compound  system  functional  remark  niobium character of the conduction band edge [%]  conduction-band-edge spin splitting ΔE_c (minority − majority) [eV]
β-Ga2O3 (C2/m) with Nb on 4.17% of the Ga sites (1.6×10²¹ cm⁻³)  periodic array of neutral dopants, site beside 6 O, at the undoped r2SCAN lattice, site symmetry m, no spin-orbit coupling  r²SCAN  not checked against measurements; dopant states pin the Fermi level, so the carrier count is an estimate  12  0.064
Nb-substituted ZnO (P63mc, Zn-site dopant fraction 2.78%, dopant concentration 1.2×10²¹ cm⁻³)  periodic array of neutral dopants, at the undoped r2SCAN lattice, site symmetry m, no spin-orbit coupling  TASK on r2SCAN geometries  not checked against measurements; another form is close in energy, and other methods may prefer it  1.0  0.069
InGaZnO4 (R3m) with Nb on 25% of the Ga sites (3.1×10²¹ cm⁻³)  crystal with Ga and Zn in separate layers, periodic array of neutral dopants, at the undoped r2SCAN lattice, site symmetry m, no spin-orbit coupling  TASK on r2SCAN geometries  not checked against measurements; another form is close in energy, and other methods may prefer it; its carriers are neither clearly free nor bound  3.5  0.282
crystalline InGaZnO4 (R3m) at a substitutional Nb doping level of 3.1×10²¹/cm³ (In-site fraction 25%)  crystal with Ga and Zn in separate layers, periodic array of neutral dopants, at the undoped r2SCAN lattice, site symmetry 3m, no spin-orbit coupling  TASK on r2SCAN geometries  not checked against measurements; another form is close in energy, and other methods may prefer it; dopant states pin the Fermi level, so the carrier count is an estimate  9.4  0.194
2H-MoSe2 (P63/mmc) with 12.5% of the Mo atoms replaced by Nb (2.0×10²¹ cm⁻³)  bulk layered compound, periodic impurities in the neutral charge state, lattice vectors from r2SCAN+rVV10 before doping, SOC off  LAK on r2SCAN+rVV10 geometries  not checked against measurements  2.1  0.021
β-Ga2O3 (space group C2/m) doped with 3.2×10²¹ cm⁻³ Nb (8.33% substitution on the Ga sublattice)  neutral impurity under periodic boundary conditions, site surrounded by 6 O, site-symmetry group m (C_s), cell held at the undoped r2SCAN lattice, without spin-orbit coupling  LAK on r2SCAN geometries  not checked against measurements; dopant states pin the Fermi level, so the carrier count is an estimate  13  -0.038
tetragonal SnO2 (P42/mnm) with 6.25% of the Sn atoms replaced by Nb (1.7×10²¹ cm⁻³)  non-SOC calculation, ordered array of neutral impurities, host at its undoped r2SCAN lattice constants  r²SCAN  not checked against measurements; dopant states pin the Fermi level, so the carrier count is an estimate  1.8  0.023
Nb-substituted ZnO (P63mc, Zn-site dopant fraction 6.25%, dopant concentration 2.6×10²¹ cm⁻³)  non-SOC calculation, ordered array of neutral impurities, host at its undoped r2SCAN lattice constants  r²SCAN  not checked against measurements  2.2  0.069